First-principles data

When BaRuO$_{4}$ (P2$_{1}$/c) is calculated with r²SCAN, the vibrational free energy (50 K) is 56 meV/atom, the vibrational free energy (100 K) is 52 meV/atom, the vibrational free energy (200 K) is 36 meV/atom, the vibrational free energy (298 K) is 10 meV/atom, the vibrational free energy (600 K) is -105 meV/atom and the vibrational free energy (1000 K) is -314 meV/atom. We ran r²SCAN on pyrite-type ruthenium disulfide (Pa$\bar{3}$) and found that its vibrational free energy (50 K) is 57 meV/atom, its vibrational free energy (100 K) is 56 meV/atom, its vibrational free energy (200 K) is 49 meV/atom, its vibrational free energy (298 K) is 33 meV/atom, its vibrational free energy (600 K) is -54 meV/atom and its vibrational free energy (1000 K) is -225 meV/atom. When SnHgAg₂Te₂Se₂ (C2) is calculated with r²SCAN with spin–orbit coupling (remark: The undoped crystal's own electrons and holes change the coefficient by 10 μV/K or more up to 10¹⁹ per cm³ at 300 K, up to 10¹⁹ at 600 K and up to 10²⁰ at 900 K, and the second set's often at heavier doping and lower temperature too. Those values, of which some even have their sign reversed, hang on the gap, and on giving electrons and holes the same relaxation time. r2SCAN usually makes a gap too narrow. HSE06 gives these bands a gap of 0.32 eV), the undoped conductivity over relaxation time (300 K) is 0.26 ×10¹⁸ per Ω m s, the undoped conductivity over relaxation time (600 K) is 1.1 ×10¹⁸ per Ω m s and the undoped conductivity over relaxation time (900 K) is 2.6 ×10¹⁸ per Ω m s. When hole transport in rubidium-intercalated graphite (RbC$_{8}$) is calculated with r²SCAN with spin–orbit coupling (remark: The undoped crystal's own electrons and holes change the coefficient by 10 μV/K or more up to 10²¹ per cm³ at 300 K, up to 10²¹ at 600 K and up to 10²¹ at 900 K, and the second set's often at heavier doping and lower temperature too. Those values, of which some even have their sign reversed, hang on the overlap, and on giving electrons and holes the same relaxation time. r2SCAN can close a real gap. HSE06 gives these bands no gap), the Seebeck coefficient at 900 K (doping 1e+18 per cm³) is -20 μV/K, the Seebeck coefficient at 900 K (doping 1e+19 per cm³) is -20 μV/K, the Seebeck coefficient at 900 K (doping 1e+20 per cm³) is -20 μV/K and the Seebeck coefficient at 900 K (doping 1e+21 per cm³) is -23 μV/K. We ran r²SCAN on SrNb4O11 (P6322) (remark: signs depend on the cell's orientation) and found that its electrons' part of the Pockels coefficient (r41) is 0.00 pm/V. We ran r²SCAN+U on orthorhombic yttrium nickelate perovskite and found that its magnetisation is 0.22 T and its spin polarisation at Fermi level is 100 %. When Sc$_{2}$HfAl$_{9}$ (P4/mmm) is calculated with r²SCAN, the resistivity at 300 K (a) is 9.3 μΩ cm and the resistivity at 300 K (c) is 9.5 μΩ cm. We ran r²SCAN+U on BaMo$_{3}$(BO$_{3}$)$_{4}$ (C2) and found that its vibrational free energy (50 K) is 96 meV/atom, its vibrational free energy (100 K) is 94 meV/atom, its vibrational free energy (200 K) is 87 meV/atom, its vibrational free energy (298 K) is 73 meV/atom, its vibrational free energy (600 K) is 1 meV/atom and its vibrational free energy (1000 K) is -145 meV/atom.